First-principles data

When a vacancy of N in wurtzite GaN [P63mc] (charge 0, spin 1/2, about Cs symmetry, nucleus: Ga with 3 N at 1.95 to 1.96 Å, with the most spin) is calculated with DD-PBE0 on HSE06 geometries, the ⁶⁹Ga quadrupolar coupling constant CQ is 27.9 MHz and the spin density integrated over the atom's Voronoi cell is 0.152 electrons.